DFT results

a freestanding Hf0.5Zr0.5O2 membrane with (001) faces and 6 cation layers, derived from the polar oIII polymorph (Pca2_1) (polar axis c, Hf and Zr in alternate planes, with 2 × (O replaced by NH) on each face per 26 Å² cell, faces named by its polarization as cut) was studied in r2SCAN+rVV10 (remark: not checked against measurements; the film left that phase as it relaxed, and what it became depends on the search), where its effective coordination number (ECN) in cation layer 1, counting from the positively polarised face equals 5.0, its effective coordination number (ECN) in cation layer 2, counting from the positively polarised face equals 6.6, its effective coordination number (ECN) in cation layer 3, counting from the positively polarised face equals 6.7, its effective coordination number (ECN) in cation layer 4, counting from the positively polarised face equals 6.7, its effective coordination number (ECN) in cation layer 5, counting from the positively polarised face equals 6.6 and its effective coordination number (ECN) in cation layer 6, counting from the positively polarised face equals 5.0. An O atom (neighbours Ga at 1.78 Å (which has 3 O), Ga at 1.91 Å (4 O), Ga at 2.11 Å (5 O); 2.77 Å from the defect) at an O vacancy holding two H (charge +1; as H2; the missing O was bonded to 1 In and 2 Ga; nearest metals Ga at 1.9 Å, Ga at 2.2 Å, In at 2.4 Å, Ga at 3.3 Å and Ga at 3.6 Å) in amorphous InGaO_x (In/Ga = 1/5) was studied in LAK on r2SCAN geometries (remark: not checked against measurements; a learned potential made the glass; this form is never the stable one in HSE06), where its A_iso(¹⁷O) equals -17.7 MHz, its principal ¹⁷O hyperfine coupling constant of smallest magnitude equals -11.8 MHz, its ¹⁷O hyperfine principal value (intermediate in magnitude) equals -11.9 MHz and its largest-magnitude principal value of the ¹⁷O hyperfine tensor equals -29.5 MHz.